DFT results

crystal  space group  method  bulk modulus B_0 [GPa]
WMo₂Ga  P4₂/mmc, No. 131  PBEsol  258
MnPd4Cu3Ni  Fmm2  MACE-MPA-0 (machine-learned potential)  150
Zr₃Ti₅Si₈  Pm, No. 6  PET-OMat-S (machine-learned potential)  141
Mo₂WMn₆Si₃  C2/m, No. 12  PET-OMat-S (machine-learned potential)  261